monoclinic VLaO$_4$, temperature: 600 by HSE06 hybrid DFT -> lattice thermal conductivity in its best direction at 600 K by the Boltzmann equation in HSE06 1.49 W/(m K), mean lattice thermal conductivity with one isotope of each element at 600 K by the Boltzmann equation in HSE06 1.35 W/(m K), share of the heat-carrying phonons' scattering that is by four-phonon collisions at 600 K by the Boltzmann equation in HSE06 17.2 %, free path beyond which half of the heat is carried at 600 K by the Boltzmann equation in HSE06 2.8 nm, lattice thermal conductivity along a at 600 K by the Boltzmann equation in HSE06 1.22 W/(m K), lattice thermal conductivity along b at 600 K by the Boltzmann equation in HSE06 1.33 W/(m K)
β-TiAl$_2$O$_5$ (Cmcm) by HSE06 hybrid DFT -> lattice thermal conductivity in its best direction at 600 K by the Boltzmann equation in HSE06 6.25 W/(m K)